Simulation summary

| Crystal | Symmetry | System | Method | Formation energy [eV] |
|---|---|---|---|---|
| GeSb₂STe₃ | R3m, No. 160 | neutral Ge-on-Te antisite defect (next to 6 Sb), 28-atom supercell, elemental reference states | rev-vdW-DF2 | 1.2 |